Calculated properties

## 0.9 S atoms nm⁻² on initially bare CoSi2(111) ending in a Si-Co-Si trilayer, lateral cell area of 1.10 nm²
r²SCAN+rVV10 results
remark: from a provisional projection
average ICOHP per S–Co bond, added S bound to 1 Co and 1 Si: -1.97 eV
average ICOBI bond order of the S–Co bonds of added S bonded to 1 Co and 1 Si: 0.36
mean sulfur–silicon ICOHP for newly added sulfur bonded to 1 cobalt and 1 silicon: -7.37 eV
⟨ICOBI⟩_S–Si bond order for added S with 1 Co and 1 Si neighbours: 1.03